Simulation summary

[PET-OMat-S (machine-learned potential)] Ti₃Zn₂Ga (space group P4/mmm), -1.5% (001) biaxial strain (remark: without LO-TO splitting): highest-frequency Γ mode without LO–TO splitting = 251 cm-1